Task: estimate the r2SCAN meta-GGA result for Mn₂ZrSe₄ (space group No. 65).
Answer: cell volume per atom 22.8 Å^3/atom

Q: What does r2SCAN meta-GGA give for CoIrGe₂ (space group No. 11)?
A: The cell volume per atom is 14.4 Å^3/atom.